tetragonal CaRu2BSnSi (P4mm, no. 99); PET-OMat-S (machine-learned potential); CaRu2BSi2–CaRu2BSn2 mixing energy (P4/mmm endmembers as reference): -28.40 meV per atom